Computed values

PtAl3 [Pm-3m]
functional: mBEEF
calculated band gap: 0.0 eV

tetragonal BaCa2PSb [P4mm]
functional: SCAN
volume: 38 Å³/atom

Hf2ZrWN4 [P3m1]
functional: RPA@r2SCAN
formation energy from the elements: -1.3 eV per atom

cubic Ba2ZrGeO6 [Fm-3m], on the lattice of Ba2ZrSnO6
functional: evGW0@r2SCAN
calculated minimum direct band gap: 5.191 eV

hexagonal Mn3Ge [P63/mmc], +0.8% biaxial strain in the (0001) plane
functional: DFT (r2SCAN)
remark: without LO-TO splitting
highest optical phonon frequency at Γ: 266 cm^-1

1T-HfS2 [P-3m1], -0.75% uniaxial strain along [11-20]
functional: rev-vdW-DF2
volume: 22 Å³/atom

tetragonal magnesium tin nitride (MgSnN2) [I41/amd]
functional: hybrid DFT (HSE06)
volume: 11 Å³/atom

orthorhombic YRh2AlGa [Fmm2]
functional: HISS
calculated band gap: 0.0 eV

Zn5Cu4 [I4/mmm], at 16 GPa
functional: SevenNet-l3i5 (machine-learned potential)
frequency of the lowest Γ-point optical mode (negative values denote imaginary frequencies): 134.4 cm^-1

tetragonal Cs2RhClBr5 [I4mm]
functional: hybrid DFT (HSE06)
remark: doubtful
calculated band gap: 0.7 eV

half-Heusler ZrNiGe, -1.5% biaxial strain in the (001) plane
functional: SG4
volume: 16 Å³/atom

KGaBr3 [C2/m]
functional: DFT (r2SCAN)
avg. NN distance at the K site (9 neighbors): 3.628 Å

trigonal Ti2SiMoC4 [P3m1]
functional: PET-OMat-S (machine-learned potential)
single-crystal elastic constant C44: 42.27 GPa
polycrystalline Poisson's ratio ν (Hill average): 0.353
longitudinal sound velocity vl (polycrystalline): 7.588 km/s
polycrystalline transverse sound velocity: 3.613 km/s
Debye temperature ΘD from the average sound velocity: 521.6 K

cubic TiRhCuGa [F-43m], -1.2% biaxial strain in the (111) plane
functional: DFT (r2SCAN)
DOS within ~0.2 eV of EF: 0.746 states/eV per atom
average band velocity magnitude at EF: 3.038 10⁵ m/s
elastic strain energy: 3.926 meV per atom
average of the two in-plane principal stresses (tension taken as positive): -3.757 GPa

tetragonal Sc4HfZrIn2 [I4/mmm]
functional: HSE12s
volume: 23 Å³/atom

cubic Rb2NaCaF6 [Fm-3m], at 9 GPa
functional: SCAN+rVV10
remark: doubtful: a missing or small moment may come from starting with too little spin, or none
calculated band gap: 0.0 eV